First-principles data

Within HSE06, a substitutional zinc impurity at the indium site (Zn_In) in Mg₂NbIn (space group P4/mmm) (on 1 of 8 sublattice sites) is found to have a substitution energy of 0.4 eV.
Within HSE06, a substitutional gallium impurity at the zinc site (Ga_Zn) (next to 6 Pd and 8 Zn) in Pd₂Zn₃ (space group R3̄m) (on 1 of 21 sublattice sites) is found to have a substitution energy of -0.3 eV.
Within PBEsol, a substitutional ruthenium impurity at the gallium site (Ru_Ga) in zinc-blende GaP (space group F4̄3m) (on 1 of 27 sublattice sites) (remark: doubtful) is found to have a substitution energy of 1.5 eV.
Within r²SCAN+rVV10, a substitutional antimony impurity at the tantalum site (Sb_Ta) in Ba₃LaTa₂O₉ (space group P3̄m1) (on 1 of 6 sublattice sites) is found to have a substitution energy of 3.1 eV.
A substitutional hafnium impurity at the zirconium site (Hf_Zr) (12-fold site) in Zr₃Ni₄Si₄ (space group Immm) (on 1 of 9 sublattice sites) was studied in MS-PBEl (remark: doubtful: it includes the strain energy of another functional's geometry), where its substitution energy equals 0.1 eV.
A substitutional gallium impurity at the tin site (Ga_Sn) (next to 1 Ge and 3 Si) in SnGeSi₄ (space group P3m1) (on 1 of 6 sublattice sites) was studied in PBEsol (remark: doubtful), where its substitution energy equals -0.2 eV.
Within r2SCAN, a substitutional silicon impurity at the antimony site (Si_Sb) (site 3 of 4) in In₃Al₂AsSb₄ (space group C2) (on 1 of 12 sublattice sites) is found to have a substitution energy of 1.4 eV.
Within SG4, a substitutional iridium impurity at the copper site (Ir_Cu) in B2 PdCu (on 1 of 16 sublattice sites) (remark: doubtful: it includes the strain energy of another functional's geometry) is found to have a substitution energy of 1.3 eV.
Within PBEsol, Cu substituting for Fe in L10 FePt (space group P4/mmm) (1 in 16) is found to have a substitution energy of 0.2 eV.
Within PBEsol, Y substituting for Sr (12-fold site) in Sr2Ta2O7 (space group Cmcm) (1 in 8) is found to have a substitution energy of 0.6 eV.
Within SevenNet-l3i5 (machine-learned potential), a substitutional platinum impurity at the gallium site (Pt_Ga) in Nb₂GaC MAX phase (on 1 of 8 sublattice sites) is found to have a substitution energy of 0.3 eV.
A substitutional vanadium impurity at the indium site in phi-AgIn₂ (space group I4/mcm) (on 1 of 16 sublattice sites) was studied in HSE06, where its substitution energy equals 0.6 eV.
W substituting for Mo in MoPt2Cu (space group P4/mmm) (1 in 8) was studied in HSE06, where its substitution energy equals 0.0 eV.
Within r²SCAN+rVV10, a substitutional manganese impurity at the iron site (Mn_Fe) in FePt₃ (space group P4/mmm) (on 1 of 8 sublattice sites) is found to have a substitution energy of -0.9 eV.
Within PET-OMat-S (machine-learned potential), a substitutional indium impurity at the platinum site (In_Pt) (next to 3 S and 3 Se) in a sheet of VPt₃S₄Se₄ (on 1 of 9 sublattice sites) is found to have a substitution energy of 0.1 eV.
Within PBEsol, In substituting for Sn in Na10SrSn12 (space group I-43m) (1 in 24) (remark: doubtful) is found to have a substitution energy of 0.8 eV.
A substitutional scandium impurity at the barium site (Sc_Ba) in BaNiO₃ (space group P6₃mc) (on 1 of 6 sublattice sites) was studied in HSE06, where its substitution energy equals 0.5 eV.
Within SevenNet-0 (machine-learned potential), a substitutional iridium impurity at the arsenic site (Ir_As) in tetragonal Cu₃AsS₄ (on 1 of 4 sublattice sites) is found to have a substitution energy of -0.3 eV.
Within vdW-DF2, Al substituting for Zn in Ti3Zn2O (space group P4132) (1 in 8) (remark: doubtful: it includes the strain energy of another functional's geometry) is found to have a substitution energy of -0.7 eV.
Within r2SCAN, N substituting for S (site 2 of 5) in CdZn7S5Se3 (space group P3m1) (1 in 15) is found to have a substitution energy of 3.8 eV.
Within r2SCAN, a substitutional tin impurity at the arsenic site (Sn_As) (next to 4 Ga) in InGaAsSb (space group P4̄m2) (on 1 of 8 sublattice sites) is found to have a substitution energy of 1.0 eV.
Within HSE06, a substitutional chlorine impurity at the oxygen site (Cl_O) (site 1 of 3) in SnGa₂O₄ (space group Ama2) (on 1 of 24 sublattice sites) (remark: doubtful: it includes the strain energy of another functional's geometry) is found to have a substitution energy of 3.8 eV.
Within r2SCAN, Ru substituting for Ir in Ca2Ir2GaAl (space group C2/c) (1 in 8) is found to have a substitution energy of 1.3 eV.
Within r2SCAN, a substitutional gold impurity at the silver site (Au_Ag) in Ba₄Rh₂Ag (space group I4̄2d) (on 1 of 4 sublattice sites) is found to have a substitution energy of -1.1 eV.